Calculated properties

formula & case & theory & Wiberg bond order of the Pb–N(ring) bond & Pb–OH Wiberg bond index & lowest Pb–O(H2O) WBI & greatest Pb–O_w Wiberg index among the water ligands \\
\hline
uncharged aqueous species [Pb(CH₂N₅)(OH)(H₂O)₃] & roughly square pyramidal, singlet, ligand bound by 1 ring N; ligand, in any protonation state: 5-aminotetrazolate & ωB97M-V/SMD//B3LYP-D4 with no outer waters & 0.32 & 0.58 & 0.13 & 0.20 \\